Simulation summary

| Crystal | Case | Method | Remark | Result |
|---|---|---|---|---|
| Sn-alloyed polar Pca2₁ ZrO₂ with Sn on 6.25% of cation sites | zero external stress, single Zr₃₀Sn₂O₆₄ SQS cell, lowest-lying free (unconstrained) switching path found, 32-f.u. cell | DFT (PBEsol) | not checked against measurements; the saddle is unconfirmed | activation barrier for ferroelectric switching 34.3 meV per formula unit |
| HfO₂:Mg (Pca2₁, 6.25% cation-site substitution, 3.12% of O sites vacant for charge balance) | no applied stress, one quasirandom Hf₃₀Mg₂O₆₂ supercell, single-domain homogeneous reversal by way of the T phase (P4_2/nmc) | r2SCAN+rVV10 | not checked against measurements; the tetragonal structure is distorted | activation barrier for ferroelectric switching 47.7 meV per formula unit; E_reversed − E_initial (dopants fixed in place) 3.2 meV per formula unit; spontaneous polarization Ps (half the switched charge along c) 46.4 μC/cm² |
| Pca2_1 HfO₂:(Y,Sc) with 3.12% Y and 3.12% Sc on the cation sublattice and 1.56% charge-compensating V_O on the O sublattice | cell relaxed to zero stress, single Hf₃₀YScO₆₃ SQS, all units switched together through Pbcm, oxygen penetrating the cation planes | r2SCAN+rVV10 | not checked against measurements | activation barrier for ferroelectric switching 166.3 meV per formula unit; E_reversed − E_initial (dopants fixed in place) 2.9 meV per formula unit; spontaneous polarization Ps (half the switched charge along c) 67.4 μC/cm² |
| wurtzite-structure Al₀.₆₇Sc₀.₃₃N with 8.33% of its cation sites occupied by Y | ε = -3% (biaxial), (0001) film, Al₂₈Sc₁₆Y₄N₄₈ SQS supercell, collective wurtzite-to-wurtzite inversion via the layered-hexagonal geometry | r2SCAN meta-GGA | not checked against measurements | activation barrier for ferroelectric switching 426.5 meV per formula unit; E_reversed − E_initial (dopants fixed in place) 6.7 meV per formula unit |
| wurtzite-phase GaN in which 4.17% vacancies on the cation sublattice are compensated by 4.17% vacancies on the nitrogen sublattice | zero stress, Ga₄₆N₄₆ supercell, homogeneous polarization switching via the layered hexagonal phase | DFT (PBEsol) | not checked against measurements | activation barrier for ferroelectric switching 352.5 meV per formula unit; E_reversed − E_initial (dopants fixed in place) 0.1 meV per formula unit |
| polar orthorhombic (Pca21) ZrO2 with Ca on 3.12% of the cation sites and compensating vacancies on 1.56% of the O sites | (001) film at -3% biaxial strain, one quasi-random Zr31CaO63 cell, uniform polarization reversal through the tetragonal structure | DFT (PBEsol) | not checked against measurements | activation barrier for ferroelectric switching 34.3 meV per formula unit; E_reversed − E_initial (dopants fixed in place) 19.1 meV per formula unit; spontaneous polarization Ps (half the switched charge along c) 57.9 μC/cm² |
| wurtzite-type AlN with magnesium substituted on 8.33% and zirconium on 8.33% of the cation sites | unstressed, one Al₄₀Mg₄Zr₄N₄₈ SQS, uniform polarity inversion across the flat-layer hexagonal state | r2SCAN meta-GGA | not checked against measurements | activation barrier for ferroelectric switching 162.2 meV per formula unit; E_reversed − E_initial (dopants fixed in place) 3.4 meV per formula unit; spontaneous polarization Ps (half the switched charge along c) 123.5 μC/cm² |
| wurtzite-structure AlN with 8.33% of its cation sites occupied by Lu | (0001) layer, 0% biaxial strain, one quasi-random Al₄₄Lu₄N₄₈ structure, lowest polarization-inversion path found with no constraint on the path, 48 formula units | r2SCAN meta-GGA | not checked against measurements | activation barrier for ferroelectric switching 75.0 meV per formula unit |
| polar orthorhombic (Pca21) ZrO2 with Ge on 6.25% of the cation sites | (111) film at -2% biaxial strain, one quasi-random Zr30Ge2O64 cell, uniform polarization reversal through the tetragonal structure | DFT-LDA | not checked against measurements | activation barrier for ferroelectric switching 6.6 meV per formula unit; E_reversed − E_initial (dopants fixed in place) -4.0 meV per formula unit; spontaneous polarization Ps (half the switched charge along c) 50.7 μC/cm² |
| wurtzite-type AlN | (0001) film, -3% biaxial strain, homogeneous polarization switching via the h-BN-like structure | r2SCAN+rVV10 | not checked against measurements | activation barrier for ferroelectric switching 707.7 meV per formula unit |
| wurtzite-structure AlN with 8.33% of its cation sites occupied by B | (0001) layer, -3% biaxial strain, one quasi-random Al₄₄B₄N₄₈ structure, lowest polarization-inversion path found with no constraint on the path, 48 formula units | HSE06 on r2SCAN+rVV10 geometries | not checked against measurements | activation barrier for ferroelectric switching 91.2 meV per formula unit |
| HfO₂:Sr (Pca2₁, 3.12% cation-site substitution, 1.56% of O sites vacant for charge balance) | (001) film, 0% biaxial strain, Hf₃₁SrO₆₃ SQS cell, homogeneous polarization switching via the tetragonal phase | HSE06 on r2SCAN+rVV10 geometries | not checked against measurements; the tetragonal structure is distorted | activation barrier for ferroelectric switching 70.7 meV per formula unit |